DFT results

## Pt2GeSi (010) (space group P21/m), film thickness 7.3 Å
DFT (LDA) results
remark: doubtful: it includes the strain energy of another functional's geometry
surface energy per unit area: 1.55 J/m²

## Pd5PtGe3 (space group Amm2), (010) surface, 17.3 Å film
DFT-PBEsol results
surface energy per unit area: 1.53 J/m²

## CoAgCu (010) (space group P21/m), film thickness 4.0 Å
MACE-MPA-0 (machine-learned potential) results
surface energy per unit area: 1.26 J/m²

## CoNiSi2 (space group P21), (001) surface, 13.3 Å film
AM05 results
remark: doubtful: it includes the strain energy of another functional's geometry
surface energy per unit area: 1.72 J/m²

## InAlAs2 (10-10) (space group P-3m1), film thickness 6.7 Å
DFT-r2SCAN results
surface energy per unit area: 0.57 J/m²

## scheelite-type lead molybdate (001), film thickness 9.0 Å
PET-OMat-S (machine-learned potential) results
surface energy per unit area: 0.22 J/m²

## Ni3Cd2Sn2 (110) (space group C2/m), film thickness 7.7 Å
DFT-PBE results
surface energy per unit area: 1.01 J/m²

## YTlBr4 (space group Cmmm), (010) surface, 20.9 Å film
DFT-PBEsol results
surface energy per unit area: 0.03 J/m²

## FeCo2 (0001) (space group P-3m1), film thickness 18.2 Å
MEAM (force field) results
surface energy per unit area: 1.91 J/m²

## Cr3S4-type FeTi2S4 (001) (space group C2/m), film thickness 10.5 Å
DFT-PBE results
surface energy per unit area: 0.35 J/m²

## GeSiO4 (010) (space group Cmmm), film thickness 12.4 Å
DFT (LDA) results
remark: doubtful: it includes the strain energy of another functional's geometry
surface energy per unit area: 1.39 J/m²

## Pt2Ni3 (space group C2/m), (100) surface, 11.2 Å film
PET-OMat-S (machine-learned potential) results
surface energy per unit area: 2.41 J/m²